Computed values

TaNiAs [Pnma], (100) face, spin polarisation off by r²SCAN → work function 4.11 eV
KMgSb [P4/nmm] by HSE → calculated band gap 1.89 eV
gallium monoselenide [P4₂/ncm], (110) face by r2SCAN+rVV10 → surface energy 0.47 J/m2
Ti₂Zn₃Si [Pmm2] by r²SCAN → formation energy -0.37 eV/atom
Sc₂Zr₃O₄N₂I₄ [P3̄m1] by r2SCAN+rVV10 → shear modulus 27 GPa, Young's modulus 70 GPa
CdMn3S4 [P3m1] by r2SCAN+rVV10 → density 3.81 g/cm³, energy above competing phases 16 meV/atom, cohesive energy 4.01 eV/atom
CoMnO₂ [Pna2₁] by r2SCAN+U → density 4.80 g/cm³, energy above competing phases 17 meV/atom
ZrNbWN₅ [Pnma] by r²SCAN → calculated band gap 1.57 eV
LaHfO₂(AsO₄) [P1̄] by r2SCAN+rVV10 → density 6.76 g/cm³, energy above competing phases 169 meV/atom, cohesive energy 6.35 eV/atom
Ca₃FeO₄ [Pmmm] by HSE → calculated band gap 2.19 eV
KAuTe [P63/mmc] by optB86b-vdW → density 6.55 g/cm³, energy above competing phases -57 meV/atom, states at Fermi level 0.03 per eV per atom
VBN2 [R3m] by r²SCAN → volume 7.4 Å³/atom